{"formula": "Mo2BSi", "sg": "P63/mmc", "xc": "DFT-LDA", "computed bandgap energy [eV]": 0.0}
{"formula": "YAgO2", "sg": "P2/m", "xc": "HSE06 hybrid DFT", "computed bandgap energy [eV]": 2.7}
{"formula": "Al4As3Sb", "sg": "R3m, rhombohedral", "case": "at the lattice parameters of Ga4As3Sb", "xc": "B3LYP", "computed bandgap energy [eV]": 1.9}
{"formula": "AuIn2Pd2Sb", "sg": "R-3m", "xc": "LDA (VWN)", "computed bandgap energy [eV]": 0.0}
{"formula": "Ag2Cd2CaBa", "sg": "P-3m1, trigonal", "case": "at the lattice parameters of BaCaAu2Ag2", "xc": "HSE06 hybrid DFT", "computed bandgap energy [eV]": 0.0}
{"formula": "WTiTa2Si4", "sg": "Pmm2, orthorhombic", "xc": "HSE06 hybrid DFT", "computed bandgap energy [eV]": 0.0}
{"formula": "CuKH2", "sg": "C2/m, monoclinic", "case": "+3% strain along the [001] axis, no transverse cell relaxation", "xc": "optB88-vdW", "computed bandgap energy [eV]": 1.3}
{"formula": "PtCoB2", "sg": "Amm2, orthorhombic", "case": "at the lattice parameters of CoNiB2", "xc": "HSE06 hybrid DFT", "computed bandgap energy [eV]": 0.0}